Simulation summary

tetragonal Sc3ZrRh4SbTe3 (space group P-42m), gap: G0W0, wavelength: 365, period: 100, width: 30, height: 150
functional: r²SCAN with the gap of G0W0@r²SCAN, with independent particles
365 nm refractive index (RI) of the film: 3.40
film extinction coefficient at 365 nm: 2.29

tetragonal Ag2Zn2ThSiO4(AsO4)2 (space group I41/acd)
functional: HSE06
theoretical minimum direct band gap: 3.36 eV